Computed values

Q: What does HSE06 hybrid DFT give for PO (P-3m1)?
A: The calculated electronic band gap is 1.39 eV.

Task: estimate the r2SCAN+U result for Ag1 F6 Mn1 (P-1).
Answer: E$_f$ -2.08 eV atom⁻¹

Q: What does r2SCAN+U give for monoclinic AgMnFeO$_4$ (P2/c)?
A: The calculated minimum direct band gap is 1.58 eV.

Q: What does HSE06 hybrid DFT give for monoclinic Cu$_2$CdSnTe$_3$Se (Cm)?
A: The calculated minimum direct band gap is 0.65 eV and the calculated band gap in the presence of spin-orbit coupling is 0.49 eV.

Q: What does a test of r2SCAN+U's magnetic order (no splitting calculated) give for Co2VO5 (Pnnm) (remark: not an altermagnet)?
A: The average altermagnetic splitting ⟨ΔE⟩ from HSE06 is 0.000 eV.

Q: What does LAK give for Rb2KP (F-43m)?
A: The total magnetic moment per atom is 0.00 μB/atom.

Q: What does r2SCAN+U+rVV10 give for orthorhombic NaMnVO$_4$ (Pnma)?
A: The calculated minimum direct band gap is 2.53 eV.

Q: What does r2SCAN meta-GGA give for orthorhombic ZrGaSi$_2$ (Pmma)?
A: The volume is 18.1 Å^3/atom.

Q: What does HSE06 hybrid DFT give for orthorhombic Hf$_7$Co$_6$Cu$_2$Sb$_8$ (Imm2)?
A: The calculated electronic band gap is 1.07 eV.

Task: estimate the r2SCAN+rVV10 result for Al2TeS4 (P-1).
Answer: calculated minimum direct band gap 2.23 eV

Task: estimate the r2SCAN+U result for monoclinic Fe$_2$TiO$_5$ (C2/m).
Answer: density 3.90 g/cm³ and E$_{hull}$ (compound itself excluded from the hull) 83 meV per atom
When Fe2TiO5 (pseudobrookite, Cmcm) is measured, the density is 4.39 g/cm³ (calculated from unit cell, X-ray).

Q: What does r2SCAN+rVV10 give for Ga2 Pd1 Te5 Zn1 (P1)?
A: The density is 6.19 g/cm³, the E$_{hull}$ (compound itself excluded from the hull) is 56 meV per atom, the cohesive energy is 3.13 eV atom⁻¹ and the D(E$_F$) is 0.13 per eV per atom.

Q: What does r2SCAN+U+rVV10 give for orthorhombic GaRhO$_2$(SeO$_3$) (Pna2$_1$) (NSP calculation)?
A: The E$_f$ is -1.23 eV atom⁻¹.

Q: What does r2SCAN meta-GGA give for triclinic NbGe$_3$ (P$\bar{1}$)?
A: The density is 7.08 g/cm³, the E$_{hull}$ (compound itself excluded from the hull) is 94 meV per atom, the cohesive energy is 4.67 eV atom⁻¹ and the D(E$_F$) is 0.25 per eV per atom.

Task: estimate the r2SCAN meta-GGA result for monoclinic B$_3$O$_3$N (Cm).
Answer: E$_f$ -2.15 eV atom⁻¹

Q: What does r2SCAN+U give for rhombohedral Cd$_3$Ni$_2$SnO$_7$ (R$\bar{3}$m)?
A: The volume is 16.4 Å^3/atom.